Calculated properties

rock-salt LaP [Fm-3m]
functional: PBEsol+SOC
remark: doubtful
average DOS within approximately ±0.2 eV of the Fermi level: 0.110 states/eV per atom